{"compound": "Y2Pt3Pd3", "space_group": "Pmmm", "method": "SevenNet-l3i5 (machine-learned potential)", "formation energy [eV per atom]": -0.94}
{"compound": "AgCu3Au3", "space_group": "I4mm", "method": "HSE", "formation energy [eV per atom]": -0.03}
{"compound": "V4ZnC2As", "space_group": "P-6m2", "method": "r²SCAN", "formation energy [eV per atom]": -0.54}
{"compound": "RuSbP", "space_group": "Pmn2_1", "method": "rSCAN", "formation energy [eV per atom]": -0.41}
{"compound": "Al2GaP2As", "space_group": "I4mm", "method": "LDA", "remark": "doubtful: it includes the strain energy of another functional's geometry", "formation energy [eV per atom]": -0.23}
{"compound": "EuNi4Sb2", "space_group": "R-3m", "method": "HSE", "remark": "doubtful", "formation energy [eV per atom]": -0.43}
{"compound": "Ag9Li", "space_group": "Pmmm", "method": "HSE", "formation energy [eV per atom]": -0.04}
{"compound": "CsCl-type CdLa", "space_group": "Pm-3m", "method": "optB88-vdW", "formation energy [eV per atom]": -0.34}
{"compound": "Zr3Ga4", "space_group": "Immm", "method": "GGA-PBEsol", "formation energy [eV per atom]": -0.64}
{"compound": "Co8NiAg", "space_group": "P3m1", "method": "GGA-PBEsol", "formation energy [eV per atom]": 0.12}
{"compound": "CaLaNi2Si4", "space_group": "Amm2", "method": "PET-OMat-S (machine-learned potential)", "formation energy [eV per atom]": -0.70}
{"compound": "CoNi3Pt4", "space_group": "I4/mmm", "method": "r²SCAN", "remark": "doubtful: it includes the strain energy of another functional's geometry", "formation energy [eV per atom]": -0.14}
{"compound": "GeSi3", "space_group": "P-4m2", "method": "GGA-PBEsol", "formation energy [eV per atom]": 0.01}
{"compound": "VWS3Se", "space_group": "P3m1", "method": "r²SCAN+D3(BJ)", "formation energy [eV per atom]": -0.94}
{"compound": "K4Cd4As2BiSb", "space_group": "I4mm", "method": "r²SCAN", "formation energy [eV per atom]": -0.50}
{"compound": "Nb2Sn", "space_group": "I4/mmm", "method": "LDA", "formation energy [eV per atom]": -0.20}
{"compound": "Ag3NbS3Se", "space_group": "R3m", "method": "LAK", "remark": "doubtful: it includes the strain energy of another functional's geometry", "formation energy [eV per atom]": -0.62}
{"compound": "La2PdCuSb2O2", "space_group": "P-4m2", "method": "MS-PBEl", "remark": "doubtful: it includes the strain energy of another functional's geometry", "formation energy [eV per atom]": -1.78}
{"compound": "BaSn2Te3", "space_group": "P-3m1", "system": "P-3m1 order with 17% unlike pairs", "method": "r²SCAN", "formation energy [eV per atom]": -0.84}
{"compound": "LaCuAl", "space_group": "P-6m2", "method": "rSCAN", "formation energy [eV per atom]": -0.33}
{"compound": "RhCo6Pt", "space_group": "P-6m2", "method": "r²SCAN+rVV10", "formation energy [eV per atom]": -0.07}
{"compound": "HfNb5CrN7", "space_group": "I4mm", "method": "OFR2", "remark": "doubtful: it includes the strain energy of another functional's geometry", "formation energy [eV per atom]": -1.26}
{"compound": "KCu3S2", "space_group": "R-3m", "method": "HSE", "remark": "doubtful: it includes the strain energy of another functional's geometry", "formation energy [eV per atom]": -0.44}
{"compound": "Ag7Au2", "space_group": "I4/mmm", "method": "LDA", "remark": "doubtful: it includes the strain energy of another functional's geometry", "formation energy [eV per atom]": 0.00}